Crystal & Symmetry & System & Theory & Remark & Result \\
\hline
tetragonal TbPO$_{4}$ & - & terbium self-interstitial & HSE06 & 4f levels left out & transition level below conduction band (-1/-3) 1.78 eV \\
SnCrIn$_{2}$Br$_{6}$ & P-1, No. 2 & - & r²SCAN+U+rVV10 & - & calculated least direct gap 1.48 eV \\
RhRbTeO$_{6}$ & P312, No. 149 & - & r²SCAN + spin-orbit coupling & - & orbital moments (spins along c, Rh) 0.007 μB; orbital moments (spins along c, O) 0.006 μB; orbital moments (spins along a, Rh) 0.054 μB; orbital moments (spins along a, O) 0.006 μB \\
Ga$_{2}$IrBa$_{2}$ & R-3m, No. 166 & - & r²SCAN+rVV10 & - & electrons per atom (filled shells, Ba 5p) 6.0; band centre from the Fermi level (filled shells, Ba 5p) -14.13 eV; electrons per atom (filled shells, Ir 5d) 8.2; band centre from the Fermi level (filled shells, Ir 5d) -2.47 eV; electrons per atom (filled shells, Ga 4s) 1.3; band centre from the Fermi level (filled shells, Ga 4s) -6.42 eV \\
VPd4Pt3 & Immm & - & r²SCAN + spin-orbit coupling & - & orbital moments (spins along [−0.35 1 0], V) 0.039 μB \\
Ni2Rh4Sn2B & I4/mmm & neutral Sn vacancy, Sn-rich & r2SCAN & ends as Ni on Sn's site, 4.8 Å from a vacancy of Ni & change of net moment 3.2 μB \\
Mg$_{2}$SrBa$_{3}$ & P4/mmm, No. 123 & - & r2SCAN & - & states at Fermi level 0.85 per eV per atom; unenhanced Sommerfeld coefficient 12.00 mJ/(mol K²) \\
ZnYPO & R-3m, No. 166 & - & HSE06 + spin-orbit coupling & - & undoped conductivity over relaxation time (a, 900 K) 5.5e-05 ×10¹⁸ per Ω m s; undoped conductivity over relaxation time (c, 900 K) 1.4e-05 ×10¹⁸ per Ω m s \\